First-principles data

Co8AlW2Ti (space group P3m1, No. 156) by GGA-PBEsol → total magnetic moment per atom 0.3 μB/atom
Cs2CoSe2 (space group Ibam), +1.6% biaxial strain in the (100) plane by GGA-PBEsol (remark: not the ground state) → total magnetic moment per atom 0.6 μB/atom